1. ZrTi3As4 (space group P3m1): anisotropic Eliashberg theory in PBEsol anisotropic Eliashberg Tc 0.0 K
2. Na3V4O12 (space group P1): r²SCAN modulus of rigidity 25 GPa, Young's modulus 67 GPa
3. CrO(PO4) (space group Pnma): Meep, on r2SCAN+rVV10 with the gap of HSE06 wire grid polarizer contrast ratio at 365 nm 0.5 dB, wire-grid polarizer transmittance at 365 nm 95 %
4. Cu2ZnIn2S5 (space group C2221), (011) surface: r²SCAN valence band maximum below the vacuum level 5.26 eV
5. AgZnInTe3 (space group Cm): AMSET without the carriers' screening of phonons (r2SCAN's bands fitted to HSE06's, with spin-orbit coupling) μn from AMSET at 600 K and 10¹⁹ electrons/cm³ 223 cm²/Vs
6. CdAsP (space group C2), temperature: 300, mass of: P, mass: 121.8: Boltzmann equation in r2SCAN+rVV10, with P's mass set to 121.8 r2SCAN Boltzmann-transport lattice thermal conductivity κ_lat at 300 K, averaged over x, y and z, with the mass of one element artificially changed 3.97 W/(m·K), maximum directional κL at 300 K from the r2SCAN phonon Boltzmann transport equation with one element's mass modified 5.82 W/(m·K), κ_lat along the lowest-conductivity axis (T = 300 K, BTE, r²SCAN, mass of one atomic species changed) 3.04 W/(m·K), ratio of maximum to minimum directional lattice thermal conductivity at 300 K from the Boltzmann transport equation with r2SCAN and an altered atomic mass for one element 1.92, r2SCAN BTE isotope-pure κph at T = 300 K, averaged over directions, with one element assigned a different mass 4.00 W/(m·K), average phonon linewidth-to-frequency ratio at 300 K from the r2SCAN Boltzmann transport equation with the mass of one element modified 1.70 %
7. Mg2AlSbN4 (space group Pmn2_1), (010) surface: r²SCAN valence band maximum below the vacuum level 4.92 eV
8. Ti2CH (space group R-3m): r²SCAN compression modulus 171 GPa
9. ScTi4S8 (space group R-3m): a learned potential, quasi-harmonic to first order, on a structure that the potential relaxed and DFT didn't axial thermal expansivity (1/c)(dc/dT) at 300 K from an ML potential 11.8 10⁻⁶/K
10. AgCuIn2Te2Se2 (space group C2), (110) surface: r2SCAN+rVV10 surface energy 0.47 J/m^2
11. InAs (indium arsenide): HSE06 calculated bandgap 0.43 eV; vs measured: band gap 0.35 eV (cubic, 293 K)
12. Ta3Nb2 (space group I4/mmm), (105) surface: r²SCAN WF 4.71 eV
13. YSc2Pd3 (space group P4/mmm): r²SCAN electrical resistivity due to phonon scattering at 300 K in the direction of highest conductivity (r²SCAN plus any spin-orbit coupling correction) 12.35 uOhm cm
14. NaInS2 (space group I-42d): AMSET without the carriers' screening of phonons (r2SCAN's bands fitted to HSE06's, with spin-orbit coupling) electron mobility at 900 K (AMSET) 15 cm²/Vs, maximum n-type power factor at 900 K (AMSET) 2.7 μW/(cm K²), AMSET-predicted Seebeck coefficient α at 900 K for 10¹⁹ cm⁻³ electron doping -286 μV K⁻¹, peak n-type ZT at 900 K with an assumed lattice thermal conductivity 0.21, electron drift mobility along the second-best axis at T = 900 K from AMSET 14 cm²/Vs, Fröhlich scattering rate for electrons in the pristine material at 900 K 309.3 per ps
15. DyGaO3 (space group Pnma): full matrix elements in PBEsol, on HSE06's bands full-matrix-element electron mobility 120 cm²/Vs
16. AgTe2 (space group Pa-3): Boltzmann equation in r2SCAN+rVV10 wave-like tunneling fraction of the lattice thermal conductivity at 300 K from the Boltzmann transport equation with r2SCAN 15.79 %, r2SCAN Boltzmann-equation mean phonon linewidth relative to frequency at 300 K 5.77 %
17. AgCu2PS4 (space group I-4): r²SCAN formation energy -0.30 eV atom⁻¹
18. Pd2HfIn (space group Fm-3m): r²SCAN atomic volume 17.5 A^3/atom
19. Mg3ZnTe4 (space group P-43m): AMSET without the carriers' screening of phonons (r2SCAN's bands fitted to HSE06's, with spin-orbit coupling) fraction of hole scattering due to polar phonons in the pure crystal at 900 K 92 %, p-type power factor anisotropy at 900 K (AMSET, best-axis peak over worst-axis value at the same doping) 1.0, doping-optimised p-type AMSET power factor along the most favourable axis at 900 K 11.4 μW/(cm K²), AMSET electrical conductivity at 900 K for a hole concentration of 10¹⁹ cm⁻³ 10 S/cm, hole mobility at p = 10¹⁹ cm⁻³ and 900 K (AMSET) 6 cm²/Vs
20. cuprite-type silver oxide, gap: own, wavelength: 365, period: 100, width: 30, height: 150: Meep, on r2SCAN wire grid polarizer contrast ratio at 365 nm 26.3 dB, wire-grid polarizer transmittance at 365 nm 66 %
21. CaPbF6 (calcium hexafluoroplumbate) (space group Fm-3m): r²SCAN crystallographic density Dx 3.74 g/cm3, E_hull (compound itself excluded from the hull) 8 meV/atom, cohesive energy 4.14 eV atom⁻¹
22. Mg3Ga4O9 (space group Cmm2): HSE06 total magnetic moment per atom 0.00 Bohr magnetons per atom
23. Nd2MgNiO6 (space group P21/c): r2SCAN+U crystallographic density Dx 6.95 g/cm3, E_hull (compound itself excluded from the hull) -5 meV/atom
24. SrBiBS4 (space group C2/m): HSE06 calculated bandgap 2.38 eV